Calculated properties

Task: estimate the LAK on r²SCAN geometries result for an O atom (bonded to 1 In, 1 Ga and 2 Zn at 1.89 to 2.42 Å) in reduced-density amorphous InGaZnO4 (ρ = 5.53 g cm⁻³) (melt-quench model no. 1, without defects) (remark: such values missed their lab check; a learned potential made the glass).
Answer: quadrupole coupling C_Q of ¹⁷O -2.92 MHz

Q: What does r²SCAN+rVV10 give for the reaction [C4H9O3P]H* + Hf(OtBu)4 → [C4H9O3P]Hf(OtBu)3* + tBuOH (Hf(OtBu)4 = tetrakis(tert-butoxo)hafnium) at a full inhibitor layer of butylphosphonic acid (bound by BuPO3H2 + OH* → PC4H10O3* + H2O; 3.3 per nm²), less one molecule per cell, on amorphous HfO2 with 6.7 OH per nm² (1.19 nm² cell) (remark: not checked against measurements; one patch of a glass that a learned potential made; other bonds change too)?
A: The reaction energy (from the separated reactants to the adsorbed products) is -1.15 eV and the reaction energy (from the separated reactants to the separated products) is -0.34 eV.

Q: What does transition-state theory on HSE06-D3(BJ)//r²SCAN+rVV10 give for the reaction Hf-O-H* + InMe3 → Hf-O-InMe2* + CH4 (next cycle's ligand exchange; following O-H* + HfCl4 → O-HfCl3* + HCl and then O-HfCl3* + H2O → O-HfCl2(OH)* + HCl and then O-HfCl2(OH)* + H2O → O-HfCl(OH)2* + HCl and then O-HfCl(OH)2* + H2O → O-Hf(OH)3* + HCl; the grafted Hf is bonded to one O and one OH of the surface) on hydroxylated (101) surface of α-cristobalite SiO2, 4.9 OH nm⁻², all single silanols (cell cross-section 1.63 nm² parallel to the surface) (remark: r2SCAN+rVV10 missed its lab check on barriers)?
A: The log10 of the rate constant of crossing the barrier in s⁻¹ (from the adsorbed state, 300 °C) is 7.0 and the log10 of the rate constant of crossing the barrier in s⁻¹ (from the adsorbed state, 400 °C) is 7.8.